DFT results

Al2V5C3 in No. 166, neutral native carbon interstitial (C_i), supercell size: 40 atoms, reference: pure elements by PET-OMat-S (machine-learned potential) → formation enthalpy 1.71 eV
BiTe in No. 164 by HSE06+D3(BJ) → calculated energy gap between occupied and unoccupied states 0.000 eV